Computed values

| Formula | Symmetry | Theory | Heat of formation [eV per atom] |
|---|---|---|---|
| KLaRu2O6 | P4/mmm, No. 123 | GGA-PBE | -1.7 |